amorphous Ga-Zn oxide (Ga:Zn = 5:1), O atom (bonded to 4 Ga at 1.90 to 2.25 Å), defect-free, quenched sample 5 | r2SCAN with semicore states (remark: such values missed their lab check; a learned potential made the glass; the sign means little, as η is near 1) | C_Q (e²qQ/h) of ¹⁷O: -3.29 MHz
amorphous ternary oxide containing gallium and zinc in a mole ratio of 1 to 2, O atom (bonded to 2 Ga and 2 Zn; 3.91 Å from the defect) at an O vacancy holding one H (charge -1; as H on metal; the missing O was bonded to 1 Ga and 2 Zn; nearest metals Zn at 1.3 Å, Zn at 2.0 Å, Ga at 2.7 Å, Ga at 3.2 Å and Ga at 3.4 Å) | LAK on r2SCAN geometries (remark: such values missed their lab check; a learned potential made the glass; metals trap two of the electrons, and in HSE06 such forms are almost never as stable as charge +1) | C_Q (e²qQ/h) of ¹⁷O: -2.52 MHz
amorphous In-Ga-Zn-O (In:Ga:Zn = 5:1:3), O atom (bonded to 2 In and 2 Zn at 1.99 to 2.28 Å), defect-free, quenched sample 5 | r2SCAN with semicore states (remark: such values missed their lab check; a learned potential made the glass) | C_Q (e²qQ/h) of ¹⁷O: -1.56 MHz
amorphous-phase InGaZnO4, O atom (bonded to 2 In and 1 Ga; 2.97 Å from the defect) at an O vacancy holding one H (charge -1; as H on metal; the missing O was bonded to 1 In and 2 Ga; nearest metals Ga at 1.7 Å, Ga at 1.8 Å, In at 2.4 Å, Zn at 2.8 Å and Zn at 3.2 Å) | r2SCAN (remark: such values missed their lab check; a learned potential made the glass; metals trap two of the electrons, and in HSE06 such forms are almost never as stable as charge +1) | C_Q (e²qQ/h) of ¹⁷O: 4.32 MHz | asymmetry ηQ of the quadrupole coupling tensor: 0.51
amorphous In-Ga-Zn-O (In:Ga:Zn = 10:1:1), O atom (bonded to 4 In; 3.31 Å from the defect) at interstitial H (charge -1; as a hydroxyl; nearest metals In at 2.4 Å, In at 2.5 Å, In at 2.7 Å, In at 2.9 Å and Ga at 3.2 Å) | r2SCAN (remark: such values missed their lab check; a learned potential made the glass; it may ionize in a larger cell; metals trap two of the electrons, and in HSE06 such forms are almost never as stable as charge +1; includes a lasting rearrangement of the glass) | C_Q (e²qQ/h) of ¹⁷O: 3.99 MHz | asymmetry ηQ of the quadrupole coupling tensor: 0.20
amorphous ternary oxide containing indium and gallium in a mole ratio of 2 to 1, O atom (bonded to 3 In and 1 Ga; 3.18 Å from the defect) at an O vacancy (charge +2; the missing O was bonded to 4 In; nearest metals In at 2.2 Å, In at 2.4 Å, In at 2.6 Å, In at 2.7 Å and In at 3.5 Å) | HSE06 on r2SCAN geometries (remark: such values missed their lab check; a learned potential made the glass) | C_Q (e²qQ/h) of ¹⁷O: -2.59 MHz
amorphous ternary oxide containing indium and zinc in a mole ratio of 1 to 1, O atom (bonded to 3 In and 1 Zn; 3.87 Å from the defect) at an O vacancy (charge 0; the missing O was bonded to 1 In and 2 Zn; nearest metals Zn at 1.4 Å, Zn at 1.7 Å, In at 1.9 Å, Zn at 3.4 Å and Zn at 3.5 Å) | LAK on r2SCAN geometries (remark: such values missed their lab check; a learned potential made the glass) | C_Q (e²qQ/h) of ¹⁷O: -2.58 MHz
amorphous ternary oxide containing gallium and zinc in a mole ratio of 1 to 5, O atom (bonded to 5 Zn at 1.92 to 2.47 Å), defect-free, quenched sample 6 | r2SCAN with semicore states (remark: such values missed their lab check; a learned potential made the glass; the sign means little, as η is near 1) | C_Q (e²qQ/h) of ¹⁷O: 3.64 MHz
amorphous In-Ga-Zn-O (In:Ga:Zn = 1:2:1), O atom (bonded to 2 In and 2 Ga at 1.88 to 2.30 Å), defect-free, quenched sample 7 | r2SCAN with semicore states (remark: such values missed their lab check; a learned potential made the glass) | C_Q (e²qQ/h) of ¹⁷O: -2.90 MHz
amorphous In-Ga oxide (In:Ga = 1:2), O atom (bonded to 2 In and 2 Ga; 2.72 Å from the defect) at an O vacancy holding two H (charge 0; as two H on metals; the missing O was bonded to 3 Ga; nearest metals Ga at 1.9 Å, Ga at 2.3 Å, Ga at 2.4 Å, Ga at 2.9 Å and Ga at 3.0 Å) | r2SCAN (remark: such values missed their lab check; a learned potential made the glass) | C_Q (e²qQ/h) of ¹⁷O: -1.54 MHz | asymmetry ηQ of the quadrupole coupling tensor: 0.65
amorphous In-Ga-Zn oxide (In:Ga:Zn = 5:1:6), O atom (bonded to 4 In; 2.27 Å from the defect) at an O vacancy (charge +2; the missing O was bonded to 3 In; nearest metals In at 2.1 Å, In at 2.3 Å, In at 2.4 Å, In at 3.0 Å and In at 3.2 Å) | LAK on r2SCAN geometries (remark: such values missed their lab check; a learned potential made the glass; the sign means little, as η is near 1) | C_Q (e²qQ/h) of ¹⁷O: 1.54 MHz
amorphous ternary oxide containing indium and zinc in a mole ratio of 2 to 1, O atom (bonded to 4 In at 2.20 to 2.33 Å), defect-free, quenched sample 6 | r2SCAN with semicore states (remark: such values missed their lab check; a learned potential made the glass) | C_Q (e²qQ/h) of ¹⁷O: 1.74 MHz